Simulation summary

Formula, Symmetry, System, Functional, Remark, Result
alpha-quartz O2Si, "P3221, no. 154", "N_O–Mg_Si pair, charge -1, spin 1, about C1 symmetry, nucleus: O with 1 Si at 1.56 Å and 1 Mg at 1.86 Å, 2.91 Å from the atom with the most spin", r²SCAN on HSE06 geometries, -, ¹⁷O quadrupole coupling constant -2.22 MHz; spin-up minus spin-down electron count in the atom's Voronoi cell 0.026 electrons
monoclinic HfO2, P21/c, "C on O's site next to interstitial H, charge 0, spin 1/2, on the O site with 3 Hf at a mean 2.08 Å, about C1 symmetry, nucleus: O with 4 Hf at 2.16 to 2.28 Å, 2.88 Å from the atom with the most spin", PBEsol on HSE06 geometries, "this charge is never the stable one; the sign means little, as η is near 1", ¹⁷O quadrupole coupling constant -0.74 MHz